Computed values

| Crystal | Space group | Theory | Result | observed |
|---|---|---|---|---|
| A15 Ta3Si | Pm-3n, cubic | r2SCAN meta-GGA | density 14.31 g cm⁻³; cohesive energy 7.44 eV per atom; total density of states (TDOS) at EF 1.152 per eV per atom | Ta3Si (PTi3 type, P42/n): density = 14.11 g/cm³ |
| V2O5·3H2O | C2, monoclinic | r²SCAN+rVV10 | density 2.28 g cm⁻³; decomposition energy ΔEd (compound minus competing phases) 48 meV/atom; cohesive energy 4.56 eV per atom | V2O5(H2O)3 (navajoite): density = 2.56 g/cm³ |
| CaGe2O5 | P-1, triclinic | r2SCAN meta-GGA | density 4.85 g cm⁻³; decomposition energy ΔEd (compound minus competing phases) -11 meV/atom; cohesive energy 5.29 eV per atom | CaGe2O5 (phase not stated): density = 4.86 g/cm³ |
| AlInAg2O4 | P-3m1, trigonal | r2SCAN meta-GGA | density 6.82 g cm⁻³; decomposition energy ΔEd (compound minus competing phases) 96 meV/atom; cohesive energy 4.50 eV per atom | - |
| SnNb2B2 | Immm, orthorhombic | r2SCAN meta-GGA | density 7.60 g cm⁻³; decomposition energy ΔEd (compound minus competing phases) 111 meV/atom; cohesive energy 6.27 eV per atom; total density of states (TDOS) at EF 0.36 per eV per atom | - |
| AgBa2Na3Te4 | P-3m1, trigonal | r²SCAN+rVV10 | density 4.62 g cm⁻³; decomposition energy ΔEd (compound minus competing phases) 34 meV/atom; cohesive energy 3.44 eV per atom | - |
| InZnSbTe | Pmn21, orthorhombic | r²SCAN+rVV10 | density 5.67 g cm⁻³; decomposition energy ΔEd (compound minus competing phases) 41 meV/atom; cohesive energy 2.73 eV per atom | - |
| InBH4 | P42/nmc, tetragonal | r2SCAN meta-GGA | density 2.80 g cm⁻³; decomposition energy ΔEd (compound minus competing phases) 86 meV/atom; cohesive energy 2.97 eV per atom | - |
| scheelite-type ReKO4 | - | r2SCAN meta-GGA | density 4.73 g cm⁻³; decomposition energy ΔEd (compound minus competing phases) -211 meV/atom; cohesive energy 5.35 eV per atom | density = 4.68 g/cm³ (tetragonal) |
| Ti2Zr2N3 | Cmmm, orthorhombic | r2SCAN meta-GGA | density 6.18 g cm⁻³; decomposition energy ΔEd (compound minus competing phases) 15 meV/atom; cohesive energy 6.76 eV per atom; total density of states (TDOS) at EF 0.47 per eV per atom | - |
| Rh2KGeO6 | P21/m, monoclinic | r2SCAN meta-GGA | density 4.70 g cm⁻³; decomposition energy ΔEd (compound minus competing phases) 27 meV/atom; cohesive energy 4.65 eV per atom | - |
| SnNi6W | Pmm2, orthorhombic | r2SCAN meta-GGA | density 11.30 g cm⁻³; decomposition energy ΔEd (compound minus competing phases) 51 meV/atom; cohesive energy 4.95 eV per atom; total density of states (TDOS) at EF 0.77 per eV per atom | - |
| Zn2AuAlSe4 | R-3m | r2SCAN meta-GGA | density 6.01 g cm⁻³; decomposition energy ΔEd (compound minus competing phases) 56 meV/atom; cohesive energy 3.22 eV per atom | - |
| Au2Ti3N2 | R-3m, rhombohedral | r2SCAN meta-GGA | density 10.43 g cm⁻³; cohesive energy 5.59 eV per atom; total density of states (TDOS) at EF 0.509 per eV per atom | - |
| Sn4Ru4Ni2Er5Si4Te2 | I4/mmm, tetragonal | r2SCAN meta-GGA | density 8.72 g cm⁻³; decomposition energy ΔEd (compound minus competing phases) 27 meV/atom; total density of states (TDOS) at EF 0.41 per eV per atom | - |
| MgSb2O6 | P42/mnm | r2SCAN meta-GGA | density 5.99 g cm⁻³; cohesive energy 4.60 eV per atom | density = 5.7 g/cm³ (bystromite) |